Formula & Method & Remark & E_TS − E_IS, with the adsorbed reactant as initial state [eV] \\
\hline
surface decomposition of CHC* to C2* + H* on the Al termination of RuAl(100) & r2SCAN+rVV10//rev-vdW-DF2 & the same calculation in rev-vdW-DF2 missed its lab check & 0.68 \\